Computed values

1. WC-type tantalum mononitride, Va$_\text{N}$: DFT-PBEsol (remark: a doubtful electronic state; not checked against measurements) trace of the relaxation volume tensor -0.4 Å³, formation energy sensitivity to equibiaxial tensile strain in the (001) plane, ∂E$_{form}$/∂ε 47 meV/%, strain derivative of the defect formation energy under uniaxial tension along [100] 17 meV/%
2. hexagonal gallium(III) nitride, Cu$_\text{Ga}$, most stable geometry for each charge state: DFT-HSE06 (remark: not checked against measurements) defect relaxation volume for q = 0 0.3 Å³, rate of change of formation energy with (001) in-plane biaxial tensile strain at charge 0 -33 meV/%, rate of change of the formation energy with uniaxial-stress tensile strain along [100], q = 0, lowest value over orientations -49 meV/%, strain derivative of the defect formation energy for uniaxial stress along [100] (tensile strain positive), charge state 0, maximum over defect orientations 8 meV/%
3. Ru2Si in Pnma, chlorine dopant on a ruthenium site, the 4c Ru site whose nearest neighbor is Si at 2.44 Å: DFT-r2SCAN defect relaxation volume (192-site supercell) 6.9 Å³, shortest defect–Ru distance 2.36 Å, Δr(Cl), displacement of the defect atom from the site centre 0.63 Å, Bader charge of the Cl defect atom -0.57 e
4. CuAl intermetallic in C2/m, off-center Cl on the Cu site, Cu 2a site, β = 125°: DFT-r2SCAN defect relaxation volume (240-site supercell) 18.8 Å³, shortest defect–Al distance 2.19 Å, Δr(Cl), displacement of the defect atom from the site centre 1.38 Å, Bader charge of the Cl defect atom -1.05 e
5. vanadium disilicide (VSi$_2$) in P6$_2$22, Ge$_\text{Si}$: DFT-r2SCAN defect relaxation volume (243-site supercell) 2.9 Å³, shortest defect–Si distance 2.51 Å, Bader charge of the Ge defect atom -0.52 e
6. Cu in Fm-3m, Co on Cu's site next to a vacancy of Cu, in the lowest form on its migration path: DFT-r2SCAN (remark: a rival form or path lies close; the same calculation in PBEsol missed its lab check) trace of the relaxation volume tensor -3.4 Å³
7. wurtzite aluminum nitride, Ga$_\text{i}$, at the energy minimum of the migration path: DFT-r2SCAN (remark: a rival form or path lies close; not checked against measurements) trace of the relaxation volume tensor for q = +3, E$_F$ at the VBM 11.9 Å³, defect relaxation volume in charge state +3 at E$_F$ = E$_{CBM}$ 32.1 Å³
8. cobalt disilicide (CoSi$_2$) in Fm$\bar{3}$m, Mg$_\text{Si}$: DFT-r2SCAN defect relaxation volume (192-site supercell) 6.9 Å³, shortest defect–Co distance 2.41 Å, Bader charge of the Mg defect atom 1.59 e
9. CuAl2 in I4/mcm, I trapped at a vacancy of Al, I next to 4 Cu and 11 Al: DFT-r2SCAN (remark: rough, from a coarse k-mesh) trace of the relaxation volume tensor 16.6 Å³
10. diamond cubic silicon in Fd$\bar{3}$m, Os$_\text{i}$, most stable geometry for each charge state: DFT-HSE06 trace of the relaxation volume tensor for q = +1, E$_F$ at the VBM 1.9 Å³, defect relaxation volume in charge state +1 at E$_F$ = E$_{CBM}$ -1.0 Å³, min. slope of formation energy vs. (001) biaxial tensile strain across orientational variants of the defect, q = +1, E$_F$ = VBM -30 meV/%, maximum dE_f/dε over defect orientations for biaxial tensile strain in the (001) plane, q = +1, E$_F$ at the VBM 18 meV/%, minimum ∂E$_{form}$/∂ε over orientations, uniaxial tension along [110] with lateral relaxation, charge state +1, Fermi level at E$_v$ -14 meV/%, strain coefficient of the formation energy (tension positive) for uniaxial loading along [110] with free lateral relaxation, most positive over orientations, charge +1, Fermi level at E$_V$ 8 meV/%
11. 4H-silicon carbide in P6$_3$mc, C$_\text{Si}$–O$_\text{C}$, most stable geometry for each charge state: DFT-r2SCAN (remark: not checked against measurements) trace of the relaxation volume tensor for q = +2, E$_F$ at the VBM -8.4 Å³, defect relaxation volume in charge state +2 at E$_F$ = E$_{CBM}$ -7.7 Å³, biaxial strain coefficient of the formation energy ((001) plane, tensile strain positive) in charge state +2, Fermi energy at the valence-band maximum 75 meV/%, minimum ∂E$_{form}$/∂ε over orientations, uniaxial tension along [100] with lateral relaxation, charge state +2, Fermi level at E$_v$ -25 meV/%, strain coefficient of the formation energy (tension positive) for uniaxial loading along [100] with free lateral relaxation, most positive over orientations, charge +2, Fermi level at E$_V$ 139 meV/%
12. cubic yttrium(III) oxide in Ia$\bar{3}$, Si$_\text{Y}$–Va$_\text{O}$, most stable geometry for each charge state: DD-r2SCAN (remark: not checked against measurements) trace of the relaxation volume tensor for q = +3, E$_F$ at the VBM -9.5 Å³, defect relaxation volume in charge state +3 at E$_F$ = E$_{CBM}$ 4.5 Å³, min. slope of formation energy vs. (001) biaxial tensile strain across orientational variants of the defect, q = +3, E$_F$ = VBM 78 meV/%, maximum dE_f/dε over defect orientations for biaxial tensile strain in the (001) plane, q = +3, E$_F$ at the VBM 104 meV/%, minimum ∂E$_{form}$/∂ε over orientations, uniaxial tension along [110] with lateral relaxation, charge state +3, Fermi level at E$_v$ -21 meV/%, strain coefficient of the formation energy (tension positive) for uniaxial loading along [110] with free lateral relaxation, most positive over orientations, charge +3, Fermi level at E$_V$ 105 meV/%
13. metallic rhodium (Rh) in Fm$\bar{3}$m, interstitial O diffusion, at the highest-energy saddle point for 3D diffusion, O coordinated by 3 Rh: DFT-r2SCAN (remark: rough, from a coarse k-mesh) trace of the relaxation volume tensor 12.9 Å³
14. bixbyite In2O3 in Ia-3, interstitial O next to interstitial O, in its lowest form at each charge: DFT-r2SCAN (remark: not checked against measurements) trace of the relaxation volume tensor for q = -2, E$_F$ at the VBM 17.5 Å³, defect relaxation volume in charge state -2 at E$_F$ = E$_{CBM}$ 6.7 Å³, min. slope of formation energy vs. (001) biaxial tensile strain across orientational variants of the defect, q = -2, E$_F$ = VBM -198 meV/%, maximum dE_f/dε over defect orientations for biaxial tensile strain in the (001) plane, q = -2, E$_F$ at the VBM -159 meV/%, minimum ∂E$_{form}$/∂ε over orientations, uniaxial tension along [110] with lateral relaxation, charge state -2, Fermi level at E$_v$ -80 meV/%, strain coefficient of the formation energy (tension positive) for uniaxial loading along [110] with free lateral relaxation, most positive over orientations, charge -2, Fermi level at E$_V$ -32 meV/%
15. diamond-cubic germanium, Co$_\text{i}$, most stable geometry for each charge state: DFT-r2SCAN trace of the relaxation volume tensor for q = +1, E$_F$ at the VBM 7.6 Å³, defect relaxation volume in charge state +1 at E$_F$ = E$_{CBM}$ 15.0 Å³, biaxial strain coefficient of the formation energy ((001) plane, tensile strain positive) in charge state +1, Fermi energy at the valence-band maximum -44 meV/%, formation energy strain slope, uniaxial tension ∥ [110], q = +1, E$_F$ − E$_{VBM}$ = 0 -22 meV/%
16. IGZO (InGaZnO$_4$) in P2/m, Hf$_\text{In}$, cation-ordered structure, lowest-energy configuration for each charge state: DD-r2SCAN (remark: not checked against measurements) trace of the relaxation volume tensor for q = +1, E$_F$ at the VBM 0.6 Å³, defect relaxation volume in charge state +1 at E$_F$ = E$_{CBM}$ 4.3 Å³, biaxial strain coefficient of the formation energy ((001) plane, tensile strain positive) in charge state +1, Fermi energy at the valence-band maximum 53 meV/%, formation energy strain slope, uniaxial tension ∥ [100], q = +1, E$_F$ − E$_{VBM}$ = 0 -1 meV/%
17. anatase TiO2 in I41/amd, N on O's site next to N on O's site, in its lowest form at each charge: DD-r2SCAN (remark: not checked against measurements) trace of the relaxation volume tensor for q = +4, E$_F$ at the VBM 17.4 Å³, defect relaxation volume in charge state +4 at E$_F$ = E$_{CBM}$ 16.5 Å³, biaxial strain coefficient of the formation energy ((001) plane, tensile strain positive) in charge state +4, Fermi energy at the valence-band maximum -180 meV/%, formation energy strain slope, uniaxial tension ∥ [100], q = +4, E$_F$ − E$_{VBM}$ = 0 -72 meV/%
18. A-lanthanum(III) oxide, Si$_\text{La}$–H$_\text{i}$, most stable geometry for each charge state: DFT-r2SCAN (remark: not checked against measurements) defect relaxation volume for q = 0 -1.4 Å³, rate of change of formation energy with (001) in-plane biaxial tensile strain at charge 0 196 meV/%, rate of change of the formation energy with uniaxial-stress tensile strain along [100], q = 0, lowest value over orientations 16 meV/%, strain derivative of the defect formation energy for uniaxial stress along [100] (tensile strain positive), charge state 0, maximum over defect orientations 48 meV/%
19. monoclinic HfO2 in P21/c, Ti on Hf's site next to interstitial F, in its lowest form at each charge: DFT-HSE06 (remark: not checked against measurements) trace of the relaxation volume tensor for q = -1, E$_F$ at the VBM -2.6 Å³, defect relaxation volume in charge state -1 at E$_F$ = E$_{CBM}$ -2.6 Å³, biaxial strain coefficient of the formation energy ((001) plane, tensile strain positive) in charge state -1, Fermi energy at the valence-band maximum 71 meV/%, formation energy strain slope, uniaxial tension ∥ [100], q = -1, E$_F$ − E$_{VBM}$ = 0 38 meV/%
20. body-centered cubic niobium metal, Zn$_\text{Nb}$: DFT-PBEsol (remark: this method missed its lab check) trace of the relaxation volume tensor -3.6 Å³
21. cubic diamond (carbon), Al$_\text{C}$–O$_\text{C}$, most stable geometry for each charge state: DFT-HSE06 trace of the relaxation volume tensor for q = +1, E$_F$ at the VBM 10.5 Å³, defect relaxation volume in charge state +1 at E$_F$ = E$_{CBM}$ 11.3 Å³, biaxial strain coefficient of the formation energy ((001) plane, tensile strain positive) in charge state +1, Fermi energy at the valence-band maximum -541 meV/%, minimum ∂E$_{form}$/∂ε over orientations, uniaxial tension along [110] with lateral relaxation, charge state +1, Fermi level at E$_v$ -306 meV/%, strain coefficient of the formation energy (tension positive) for uniaxial loading along [110] with free lateral relaxation, most positive over orientations, charge +1, Fermi level at E$_V$ -230 meV/%
22. zinc blende gallium(III) arsenide in F$\bar{4}$3m, Ti$_\text{Ga}$–Va$_\text{Ga}$, at the energy minimum of the migration path: DFT-PBEsol (remark: a rival form or path lies close; the same calculation in r2SCAN missed its lab check) trace of the relaxation volume tensor for q = -2, E$_F$ at the VBM -15.7 Å³, defect relaxation volume in charge state -2 at E$_F$ = E$_{CBM}$ -49.9 Å³
23. lutetium monosilicide (LuSi) in Cmcm, Lu$_\text{Si}$: DFT-r2SCAN defect relaxation volume (192-site supercell) 18.4 Å³, shortest defect–Si distance 2.69 Å, Δr(Lu), displacement of the defect atom from the site centre 0.20 Å, Bader charge of the Lu defect atom 0.07 e
24. quartz (silicon dioxide) in P3$_2$21, B$_\text{Si}$–C$_\text{O}$, most stable geometry for each charge state: DFT-r2SCAN (remark: not checked against measurements) trace of the relaxation volume tensor for q = +1, E$_F$ at the VBM -14.1 Å³, defect relaxation volume in charge state +1 at E$_F$ = E$_{CBM}$ 0.8 Å³, biaxial strain coefficient of the formation energy ((001) plane, tensile strain positive) in charge state +1, Fermi energy at the valence-band maximum 156 meV/%, minimum ∂E$_{form}$/∂ε over orientations, uniaxial tension along [100] with lateral relaxation, charge state +1, Fermi level at E$_v$ 26 meV/%, strain coefficient of the formation energy (tension positive) for uniaxial loading along [100] with free lateral relaxation, most positive over orientations, charge +1, Fermi level at E$_V$ 142 meV/%
25. HfSiO4 in I41/amd, B on Si's site next to interstitial H, in its lowest form at each charge: DFT-r2SCAN (remark: not checked against measurements) trace of the relaxation volume tensor for q = +1, E$_F$ at the VBM -4.3 Å³, defect relaxation volume in charge state +1 at E$_F$ = E$_{CBM}$ -0.3 Å³
26. body-centered cubic tungsten, Co$_\text{W}$–Va$_\text{W}$, at the energy minimum of the migration path: DFT-PBEsol (remark: this method missed its lab check) trace of the relaxation volume tensor -9.6 Å³
27. beta-Si3N4 in P63/m, vanadium (V, which isn't a vacancy) on Si's site, in its lowest form at each charge: DFT-r2SCAN (remark: not checked against measurements) defect relaxation volume for q = 0 5.9 Å³
28. orthorhombic nickel monosilicide in Pnma, Sb$_\text{Ni}$: DFT-r2SCAN (remark: not checked against measurements) trace of the relaxation volume tensor 18.0 Å³, formation energy sensitivity to equibiaxial tensile strain in the (001) plane, ∂E$_{form}$/∂ε -309 meV/%, strain derivative of the defect formation energy under uniaxial tension along [100] -33 meV/%
29. zinc blende indium(III) phosphide in F$\bar{4}$3m, P$_\text{In}$–Va$_\text{In}$, most stable geometry for each charge state: DFT-r2SCAN trace of the relaxation volume tensor for q = -1, E$_F$ at the VBM -38.0 Å³, defect relaxation volume in charge state -1 at E$_F$ = E$_{CBM}$ -51.7 Å³, min. slope of formation energy vs. (001) biaxial tensile strain across orientational variants of the defect, q = -1, E$_F$ = VBM 109 meV/%, maximum dE_f/dε over defect orientations for biaxial tensile strain in the (001) plane, q = -1, E$_F$ at the VBM 166 meV/%, minimum ∂E$_{form}$/∂ε over orientations, uniaxial tension along [110] with lateral relaxation, charge state -1, Fermi level at E$_v$ 36 meV/%, strain coefficient of the formation energy (tension positive) for uniaxial loading along [110] with free lateral relaxation, most positive over orientations, charge -1, Fermi level at E$_V$ 84 meV/%
30. Al3Ti in I4/mmm, interstitial Cl, D022 structure: DFT-r2SCAN (remark: a host atom left its site as it relaxed) defect relaxation volume (256-site supercell) 26.6 Å³, shortest defect–Al distance 2.10 Å
31. cobalt monosilicide (CoSi) in P2$_1$3, Cu$_\text{Si}$: DFT-r2SCAN (remark: its electronic state is unsure) defect relaxation volume (216-site supercell) 2.3 Å³, shortest defect–Co distance 2.40 Å, Bader charge of the Cu defect atom 0.02 e
32. HZO (HfZrO$_4$) in Pc, C$_\text{O}$, ordered alloy, lowest-energy configuration for each charge state: DFT-r2SCAN (remark: not checked against measurements) trace of the relaxation volume tensor for q = +2, E$_F$ at the VBM 5.2 Å³, defect relaxation volume in charge state +2 at E$_F$ = E$_{CBM}$ 9.4 Å³, biaxial strain coefficient of the formation energy ((001) plane, tensile strain positive) in charge state +2, Fermi energy at the valence-band maximum -28 meV/%, formation energy strain slope, uniaxial tension ∥ [100], q = +2, E$_F$ − E$_{VBM}$ = 0 0 meV/%